Computed values

r2SCAN+rVV10 run on Fr2Hg3Po2 (C2/m, #12) finished: intensity reflection coefficient at 450 nm = 31 %, intensity reflection coefficient at 550 nm = 32 %, intensity reflection coefficient at 633 nm = 34 %, intensity reflection coefficient at 650 nm = 34 %
DFT (r2SCAN) run on intermetallic Sc2TiNi3 (Immm, #71) finished: intensity reflection coefficient at 450 nm = 46 %, intensity reflection coefficient at 550 nm = 47 %, intensity reflection coefficient at 633 nm = 52 %, intensity reflection coefficient at 650 nm = 52 %
DFT (r2SCAN) run on intermetallic MgHf4In5 (P4/mmm, #123) finished: intensity reflection coefficient at 450 nm = 52 %, intensity reflection coefficient at 550 nm = 54 %, intensity reflection coefficient at 633 nm = 52 %, intensity reflection coefficient at 650 nm = 52 %
DFT (r2SCAN) run on strontium copper silicide (Sr3Cu2Si2) (C2/m, #12) finished: intensity reflection coefficient at 450 nm = 46 %, intensity reflection coefficient at 550 nm = 50 %, intensity reflection coefficient at 633 nm = 47 %, intensity reflection coefficient at 650 nm = 45 %